Formula & Space group & Case & Method & Remark & Formation enthalpy [eV atom⁻¹] \\
\hline
Bi$_{2}$Sb$_{2}$SeTe$_{5}$ & R3m & - & r²SCAN+D3(BJ) & doubtful: it includes the strain energy of another functional's geometry & -0.22 \\
orthorhombic Al$_3$GaInSb$_5$ & Imm2 & - & PET-MAD-S 1.6 (machine-learned potential) & - & -0.24 \\
Nb$_{2}$MoGe$_{2}$Si$_{4}$ & Cm & - & AM05 & doubtful: it includes the strain energy of another functional's geometry & -0.51 \\
MgHgSeTe & P3m1 & - & PBE & - & -0.62 \\
CaHf2W2S6 & P4/mmm & - & PET-OMAD-S (machine-learned potential) & - & -0.99 \\
CSi3O8 & Fmm2 & - & PBE & - & -2.13 \\
SrPbSn$_{2}$O$_{6}$ & Amm2 & - & PBE & - & -1.77 \\
Mg2SnGeO6 & R3 & - & PBEsol & doubtful: it includes the strain energy of another functional's geometry & -2.22 \\
Na$_{2}$SrSiS$_{4}$ & P$\bar{4}$2c & - & PBEsol & - & -1.20 \\
ZrTaSiGe & Pmmm & - & PBE & - & -0.34 \\
CaCuOS & Pmmm & - & PBE & - & -1.17 \\
cubic BaSnO$_{3}$ & - & started as P4mm & PBE & - & -2.17 \\
WMoO$_{6}$ & P4cc & - & PBE & - & -2.13 \\
Ta$_{2}$NbCo$_{2}$ & P4/mbm & - & PBE & - & -0.10 \\
Cd$_{2}$Ga$_{2}$O$_{5}$ & P$\bar{3}$m1 & - & rev-vdW-DF2 & - & -1.50 \\
TiTaRuCu & P4mm & - & PBEsol & - & -0.25 \\